dissociation of adsorbed MoO(OH)I2 into adsorbed MoO2I2 and H on Mo(111)
functional: harmonic transition-state theory on rev-vdW-DF2
remark: this method missed its lab check on barriers; a bond is so stretched that an adsorbate may be little more than its pieces; the barrier may be far too high, as the path may not begin at the reactant's lowest pose
lg(k_rev/s⁻¹) at 300 °C, site-normalised, unit coverages: -8.2

reaction of Si3H8* with Br* to form SiH3SiH2SiH2* and HBr* on Si-terminated C49-TiSi2(021) (cell with a < c < b)
functional: harmonic transition-state theory on r2SCAN+rVV10//rev-vdW-DF2
remark: the same calculation in rev-vdW-DF2 missed its lab check on barriers
lg(k_rev/s⁻¹) at 300 °C, site-normalised, unit coverages: 10.5

dissociation of adsorbed SiH2 into adsorbed SiH and H on Ru(0001)
functional: harmonic transition-state theory on optB88-vdW//rev-vdW-DF2
remark: the same calculation in rev-vdW-DF2 missed its lab check on barriers
lg(k_rev/s⁻¹) at 300 °C, site-normalised, unit coverages: 12.0

the reaction SiCl2SiCl3* → SiCl3* + SiCl2* on Si-terminated tetragonal MoSi2(112) precovered with 7.3 N per nm², 1.24 nm² cell
functional: harmonic transition-state theory on rev-vdW-DF2
remark: this method missed its lab check on clean surfaces' barriers; the surface itself rearranges; the layer rearranges into a lower form than its reference; the layer has a lower arrangement that the search missed; may include a further rebuilding of the surface; a lower path, on which other bonds change too, may exist
lg(k_rev/s⁻¹) at 300 °C, site-normalised, unit coverages: -0.3

the reaction H2O* + Cl* → HCl* + OH* on Al-terminated Al3Ti(110)
functional: harmonic transition-state theory on r2SCAN+rVV10//rev-vdW-DF2
remark: the same calculation in rev-vdW-DF2 missed its lab check on barriers
lg(k_rev/s⁻¹) at 300 °C, site-normalised, unit coverages: 9.9

elementary step CNH* → NH* + C* over Rh(111) in the presence of 4.0 preadsorbed C* per nm², supercell area of 1.01 nm²
functional: harmonic transition-state theory on r2SCAN+rVV10//rev-vdW-DF2
remark: the same calculation in rev-vdW-DF2 missed its lab check on clean surfaces' barriers; the layer rearranges into a higher form than its reference, and a lower one may exist; the barrier may be too high, as the path starts above the reactants' lowest state; the slab's lower magnetic state isn't used
lg(k_rev/s⁻¹) at 300 °C, site-normalised, unit coverages: -1.2

Al(CH3O)I(ads) → Al(CH3O)(ads) + I(ads) on Al-terminated Al3Ta(110)
functional: harmonic transition-state theory on r2SCAN+rVV10//rev-vdW-DF2
remark: the same calculation in rev-vdW-DF2 missed its lab check on barriers; the surface itself rearranges; a lower minimum than the products' lies just after the saddle
lg(k_rev/s⁻¹) at 300 °C, site-normalised, unit coverages: 10.1

the reaction Al(CH3)3* → Al(CH3)2* + CH3* on Al-terminated θ-CuAl2(001) precovered with 21.9 Cu per nm², 1.46 nm² cell
functional: harmonic transition-state theory on RPBE//rev-vdW-DF2
remark: the surface itself rearranges; the layer rearranges into a lower form than its reference; an adsorbed state may be short-lived; the layer has a lower arrangement that the search missed; the barrier may be too high, as the path starts above the reactants' lowest state; counts from the reactant's rearranged layer; the top may be too high, as its layer is in a higher form than the reactant's; the layer is metastable; the products may have a lower form, or attract
lg(k_rev/s⁻¹) at 300 °C, site-normalised, unit coverages: 12.3

the reaction N2H4* + Cl* → NH2NH* + HCl* on Ir(111)
functional: harmonic transition-state theory on r2SCAN+rVV10//rev-vdW-DF2
remark: the same calculation in rev-vdW-DF2 missed its lab check on barriers
lg(k_rev/s⁻¹) at 300 °C, site-normalised, unit coverages: 9.2

the reaction CH3CHO* → CH3CO* + H* on Al/Co-terminated CoAl(110)
functional: harmonic transition-state theory on r2SCAN+rVV10//rev-vdW-DF2
remark: the same calculation in rev-vdW-DF2 missed its lab check on barriers; the slab's lower magnetic state isn't used
lg(k_rev/s⁻¹) at 300 °C, site-normalised, unit coverages: 6.5
log10 of the reactive sticking probability at 300 °C: 0.0